Compound & Space group & Functional & Remark & Highest zone-center phonon [cm-1] \\
\hline
LaPdAs & I41md & SevenNet-0 (machine-learned potential) & without LO-TO splitting & 187 \\